Computed values

Within HSE, tetragonal CdAs2 (I4122) is found to have a cell length a of 8.066 Å and a c of 4.703 Å. Experiment gives CdAs2 (I4122) a = 7.95, c = 4.67 Å (powder, X-ray diffraction). rhombohedral Co2Fe2Mn3 (R3m) was studied in GGA-PBEsol, where its cell length a equals 2.419 Å, its c equals 41.68 Å, its theoretical density equals 9.300 g/cm^3, its mean nearest-neighbour distance equals 2.397 Å and its shortest nearest-neighbor distance equals 2.377 Å. orthorhombic InTi4N2S (Amm2) was studied in r²SCAN, where its cell length a equals 12.48 Å, its cell length b equals 3.130 Å, its c equals 5.429 Å, its theoretical density equals 5.739 g/cm^3, its mean nearest-neighbour distance equals 2.258 Å and its average distance between S and its 6 nearest neighbours equals 2.472 Å. The Cd_In defect in monoclinic InSeS (P21/c) (1 in 8) was studied in r²SCAN, where its cell length a equals 5.431 Å, its cell length b equals 8.614 Å, its c equals 6.761 Å, its mean distance between the dopant and its 5 nearest neighbours equals 2.684 Å and its relative change in volume per atom equals -0.767 %.